{"compound": "Cs4AuIBrCl", "space_group": "P2/m, #10", "method": "r2SCAN", "remark": "doubtful", "hole eff. mass (directional harmonic avg.) [m_0]": 2.110}
{"compound": "KAg2YCl6", "space_group": "R-3, #148", "method": "r2SCAN", "remark": "doubtful", "hole eff. mass (directional harmonic avg.) [m_0]": 3.993}
{"compound": "SrMgO2", "space_group": "P4/nmm, #129", "method": "r2SCAN", "remark": "doubtful", "hole eff. mass (directional harmonic avg.) [m_0]": 1.508}
{"compound": "ordered Rb0.5Na0.25K0.25H", "space_group": "Cmmm, #65", "method": "LDA", "remark": "doubtful", "hole eff. mass (directional harmonic avg.) [m_0]": 0.797}
{"compound": "ordered Mg0.6Zn0.4Se", "space_group": "C2/m, #12", "method": "PBEsol+U", "remark": "doubtful", "hole eff. mass (directional harmonic avg.) [m_0]": 0.489}
{"compound": "Y3CuZrS7", "space_group": "P6_3mc, #186", "method": "PBEsol", "remark": "doubtful", "hole eff. mass (directional harmonic avg.) [m_0]": 1.337}
{"compound": "CsNbO3", "space_group": "R3m", "method": "LDA (VWN)", "remark": "doubtful", "hole eff. mass (directional harmonic avg.) [m_0]": 2.150}
{"compound": "Fr4AgBr3", "space_group": "Cmmm, #65", "method": "r2SCAN+SOC", "remark": "doubtful", "hole eff. mass (directional harmonic avg.) [m_0]": 1.629}
{"compound": "RaSe2", "space_group": "C2/c, #15", "method": "r2SCAN", "remark": "doubtful", "hole eff. mass (directional harmonic avg.) [m_0]": 1.478}
{"compound": "SrMg2SbBi", "space_group": "P3m1, #156", "method": "TM", "hole eff. mass (directional harmonic avg.) [m_0]": 0.209}
{"compound": "AcInSe2", "space_group": "P21/m", "method": "r2SCAN", "hole eff. mass (directional harmonic avg.) [m_0]": 1.070}
{"compound": "GaAl5SbAs5", "space_group": "P3m1, #156", "method": "v2-sregTM", "hole eff. mass (directional harmonic avg.) [m_0]": 0.299}
{"compound": "CsMg3ZnPAs2", "space_group": "Pmm2, #25", "method": "r2SCAN", "hole eff. mass (directional harmonic avg.) [m_0]": 0.477}
{"compound": "CdBe2S2Se", "space_group": "C222, #21", "method": "GLLB-SC", "remark": "doubtful", "hole eff. mass (directional harmonic avg.) [m_0]": 0.495}
{"compound": "Ba2MnH7", "space_group": "Cm, #8", "method": "PBEsol", "hole eff. mass (directional harmonic avg.) [m_0]": 5.266, "Voigt–Reuss–Hill shear modulus [GPa]": 11.54, "Young's modulus (Voigt–Reuss–Hill average) [GPa]": 31.62, "ν_H": 0.370, "longitudinal sound velocity v_l (polycrystalline) [km s⁻¹]": 3.570}
{"compound": "Mg6ZnO7", "space_group": "I4/mmm, #139", "method": "vdW-DF-cx", "hole eff. mass (directional harmonic avg.) [m_0]": 0.827}
{"compound": "TaS2H", "space_group": "R3m", "method": "SCAN", "hole eff. mass (directional harmonic avg.) [m_0]": 0.793}
{"compound": "Th3Te3H3IBr2", "space_group": "Cm", "method": "r2SCAN+rVV10", "hole eff. mass (directional harmonic avg.) [m_0]": 0.897}
{"compound": "YInCu2O4", "space_group": "R-3m, #166", "system": "1/1 superlattice", "method": "LDA+U", "hole eff. mass (directional harmonic avg.) [m_0]": 3.294}
{"compound": "Lu3InO4F4", "space_group": "P1, #1", "method": "PBEsol", "remark": "doubtful", "hole eff. mass (directional harmonic avg.) [m_0]": 1.802}
{"compound": "Rb2PbSe2O8", "space_group": "R-3m, #166", "method": "EV93", "hole eff. mass (directional harmonic avg.) [m_0]": 2.989}
{"compound": "SrLaF5", "space_group": "C2/c, #15", "method": "PBEsol", "remark": "doubtful", "hole eff. mass (directional harmonic avg.) [m_0]": 2.381}
{"compound": "GdHBr2", "space_group": "P6_3/mmc, #194", "method": "PBEsol+U+SOC", "hole eff. mass (directional harmonic avg.) [m_0]": 0.845, "largest single-site spin moment (m_max) [μ_B]": 6.834, "largest orbital moment magnitude on any atom [μ_B]": 0.007}
{"compound": "SrCaMgAsSb", "space_group": "Cmc2_1, #36", "method": "vdW-DF3-opt2", "hole eff. mass (directional harmonic avg.) [m_0]": 0.335}
{"compound": "NaLiHgSiSe4", "space_group": "I-4, #82", "method": "HSE06", "hole eff. mass (directional harmonic avg.) [m_0]": 1.159, "formation energy referenced to the I-42m phases of Li2HgSiSe4 and Na2HgSiSe4 [meV per atom]": 11.24}
{"compound": "Ba2Ag5BiSe3S3", "space_group": "Cm", "method": "PBEsol", "hole eff. mass (directional harmonic avg.) [m_0]": 0.911, "Voigt–Reuss–Hill shear modulus [GPa]": 19.93, "Young's modulus (Voigt–Reuss–Hill average) [GPa]": 53.43, "max. Γ phonon freq. (computed cell) [1/cm]": 298.6, "formation energy referenced to the C2/m phases of Ba2Ag5BiS6 and Ba2Ag5BiSe6 [meV per atom]": 7.542, "ν_H": 0.340}
{"compound": "TlSbF6", "space_group": "R-3", "method": "PBEsol", "hole eff. mass (directional harmonic avg.) [m_0]": 3.072, "Voigt–Reuss–Hill shear modulus [GPa]": 6.80, "Young's modulus (Voigt–Reuss–Hill average) [GPa]": 17.60, "c11 [GPa]": 25.14, "c12 [GPa]": 9.50, "c13 [GPa]": 7.78}
{"compound": "ordered Na0.5Li0.5SnI3", "space_group": "R3, #146", "method": "PBEsol", "hole eff. mass (directional harmonic avg.) [m_0]": 0.381, "Voigt–Reuss–Hill shear modulus [GPa]": 5.96, "Young's modulus (Voigt–Reuss–Hill average) [GPa]": 16.04, "c11 [GPa]": 22.76, "c12 [GPa]": 13.12}
{"compound": "In4AsP3", "space_group": "Cm", "method": "r2SCAN", "hole eff. mass (directional harmonic avg.) [m_0]": 0.163}
{"compound": "BaSbAsO6", "space_group": "P312", "method": "TPSS", "remark": "doubtful", "hole eff. mass (directional harmonic avg.) [m_0]": 3.545}
{"compound": "Cd2Zn5Te7", "space_group": "R3m, #160", "method": "r2SCAN", "hole eff. mass (directional harmonic avg.) [m_0]": 0.261}
{"compound": "BaHgS2", "space_group": "R-3m, #166", "method": "rMS-RPBEl", "hole eff. mass (directional harmonic avg.) [m_0]": 0.931}